crystal; space group; case; theory; remark; result
(001)-oriented CsNaZnS₂ surface; C2/c, monoclinic; thickness t = 8.2 Å; GGA-PBEsol; -; calculated direct band gap 2.085 eV
Sr₂Pd₃; Cmce, orthorhombic; -; TM; doubtful: it includes the strain energy of another functional's geometry; formation energy -0.48 eV/atom
Mg₆CuGa₂; P6̄2m, hexagonal; -; mBEEF; -; density of states within about 0.4 eV of the Fermi energy 0.382 states/eV per atom
UHg2; P6/mmm; (10-10) surface, 17.6 Å film; LDA; -; "density of states within about 0.2 eV of the Fermi energy 2.038 states/eV per atom; spin polarization ratio near the Fermi energy 55.87 %; highest spin moment of any atom 2.500 μB"
(101)-oriented SrCo₂Sb₂ surface; I4/mmm, tetragonal; thickness t = 12.0 Å; HSE; -; calculated band gap 0.00 eV
(101̄0)-oriented CaPtAl surface; P6̄2m, hexagonal; thickness t = 17.8 Å; MS1; doubtful: it includes the strain energy of another functional's geometry; E_surf 1.07 J/m^2
(101̄1)-oriented RuNi₂Cu₂ surface; R3̄m, rhombohedral; thickness t = 8.8 Å; r²SCAN+SOC; doubtful: it includes the strain energy of another functional's geometry; E_surf 2.35 J/m^2
Li₂CdSiTe₄; I4̄2m, tetragonal; -; LDA; -; B0 33 GPa
TaNb₅Co₇; R3m, rhombohedral; -; BLYP; doubtful: it includes the strain energy of another functional's geometry; formation energy -0.14 eV/atom
Al₇P₃As₃Sb; Imm2, orthorhombic; neutral point defect V_P (site 1 of 3), 28 atoms per supercell, pure elements as reference; LDA; doubtful: it includes the strain energy of another functional's geometry; E_form 4.02 eV
Sr₃Mg₂In₉; C2/m, monoclinic; neutral point defect V_Mg, 28 atoms per supercell, pure elements as reference; GGA-PBEsol; -; E_form 0.56 eV
(112̄0)-oriented KGeVCl₆ surface; P312, trigonal; thickness t = 6.5 Å; GGA-PBEsol; -; E_vac − E_VBM 5.25 eV
(100)-oriented WPt₄Cu₃ surface; I4/mmm, tetragonal; thickness t = 7.8 Å; HSE; -; calculated band gap 0.00 eV
Sc₃BiTe₂; Immm, orthorhombic; -; GGA-PBEsol; -; min. optical phonon freq. at Γ (imag. as negative) 37.88 cm⁻¹
PrRu₂P₂; I4/mmm, tetragonal; point defect Y_Pr, 1-in-5 replacement; GGA-PBEsol; -; "cell length a 4.022 Å; lattice parameter c 9.620 Å; average distance from the dopant site to its 16 nearest neighbors 3.108 Å; change in average atomic volume -0.533 %"
TeAsCl; -; neutral point defect V_Te in a sheet, 36-atom supercell; HISS; doubtful; CBM depth below vacuum 4.80 eV
(0001)-oriented CaMg₃ surface; P6₃/mmc, hexagonal; thickness t = 10.6 Å; GGA-PBEsol; -; work function φ 3.57 eV
Cu4In3AlO8; P-3m1; neutral In vacancy (site 2 of 2), 48-atom cell, from the pure elements; GGA-PBEsol; -; E_form 5.91 eV
Sr4HfO6; R-3c; neutral Sr vacancy (8-fold site), 44-atom cell; GGA-PBEsol; -; "total spin moment ms of the cell 2 μB; highest spin moment of any atom 0.224 μB"
Rb₂MoWCl₁₂; R3̄m, rhombohedral; -; GGA-PBEsol; -; formation energy -1.20 eV/atom
Ag₃TeS₃; P2₁/m, monoclinic; -; PET-OMat-S (machine-learned potential); -; "Hill-averaged shear modulus GH 6.89 GPa; E_Hill 19.15 GPa; ν_VRH 0.391; polycrystalline longitudinal sound velocity 2.654 km/s; transverse elastic wave velocity in the polycrystal 1.125 km/s; Debye temperature from elastic wave velocities 131.5 K"
(101̄1)-oriented Cu₃Si₂ surface; R3̄m, rhombohedral; thickness t = 6.9 Å; vdW-DF-C09; -; density of states within about 0.2 eV of the Fermi energy 0.352 states/eV per atom
CaMnIrGe2; I-4m2; (100) surface, 6.0 Å film; r²SCAN; -; "average nearest-neighbor distance 2.560 Å; film thickness measured between the outermost atomic centers 4.761 Å; closest atom–atom distance 2.401 Å"
Hf2TaCo4Ge2Si2; Imm2; -; GGA-PBEsol; -; formation energy -0.73 eV/atom
Ta16Ru2C9; C2/m; middle pair; HSEsol; -; density of states within about 0.4 eV of the Fermi energy 0.309 states/eV per atom
CaMg3Cu3; P63/m; (0001) surface, 8.4 Å film; r²SCAN+D3(BJ)-ATM; doubtful; density of states within about 0.2 eV of the Fermi energy 0.440 states/eV per atom
Rb₂Hg₂SnI₄; I4/mmm, tetragonal; -; GGA-PBEsol; -; "Hill-averaged shear modulus GH 7.21 GPa; E_Hill 18.85 GPa; c11 25.69 GPa; c12 13.90 GPa; c13 9.66 GPa; c33 29.17 GPa"
Nb6NiAu; Pm-3; neutral Au vacancy, 32-atom cell; HISS; -; density of states within about 0.4 eV of the Fermi energy 0.839 states/eV per atom
NbV₂Ga₂; C2/m, monoclinic; -; HISS; -; density of states within about 0.4 eV of the Fermi energy 0.391 states/eV per atom
(112̄0)-oriented Zr₂SbP surface; P6₃/mmc, hexagonal; thickness t = 5.7 Å; r²SCAN; doubtful; density of states within about 0.2 eV of the Fermi energy 0.198 states/eV per atom
Mg₂RhBiO₆; R3, rhombohedral; neutral point defect Bi_Mg (site 2 of 2), 40 atoms per supercell, pure elements as reference; GGA-PBEsol; -; E_form 3.90 eV
Mn2Au3Al; P4mm; -; MS0; -; "density of states within about 0.4 eV of the Fermi energy 0.298 states/eV per atom; spin polarization ratio near the Fermi energy -4.39 %; highest spin moment of any atom 4.188 μB"